Simulation summary

| formula | space group | case | method | remark | result |
|---|---|---|---|---|---|
| MnSn4 | Fmmm | neutral Mn interstitial, 30-atom cell | DFT-r2SCAN | - | D(E) averaged from about 0.4 eV below to about 0.4 eV above E_F 0.447 states/eV per atom; DOS spin polarization near E_F -3.43 %; total magnetization of the cell 3.447 μ_B; max. atomic spin moment m_s 3.470 μ_B |
| Cu2C3S3 | P-1 | - | DFT-HSE06 | doubtful: the average over energy may be far from the value at the Fermi level itself, and can even change the other way | D(E) averaged from about 0.4 eV below to about 0.4 eV above E_F 0.113 states/eV per atom |
| PuOs2Si2 | I4/mmm | (100) surface, 4.1 Å film | PBEsol+SOC | - | D(E) averaged from about 0.2 eV below to about 0.2 eV above E_F 1.780 states/eV per atom; max. atomic spin moment m_s 4.509 μ_B; maximum magnitude of the site-projected orbital moment 2.613 μ_B |
| In4GeS3(001) | Pmmn | 8.5 Å thin film | DFT-HSE06 | - | D(E) averaged from about 0.2 eV below to about 0.2 eV above E_F 0.141 states/eV per atom |
| ScTaO4 | I41/a | - | SevenNet-0 (machine-learned potential) | doubtful: the cell is unstable against strain in DFT | elastic stiffness constant C11 28.93 GPa; elastic stiffness constant C12 411.0 GPa; elastic stiffness constant C13 58.34 GPa; elastic stiffness constant C33 182.7 GPa; elastic stiffness constant C44 -6.29 GPa |
| TiRuBi2O8 | Amm2 | - | SevenNet-0 (machine-learned potential) | - | formation energy from the elements -1.55 eV/atom |
| AgHg2InS4(010) | Cm | 8.2 Å thin film | MS-PBEl | - | E_vac − E_VBM 5.58 eV |
| Co5Ga6 | C2/m | - | DFT-r2SCAN | - | D(E) averaged from about 0.4 eV below to about 0.4 eV above E_F 0.464 states/eV per atom |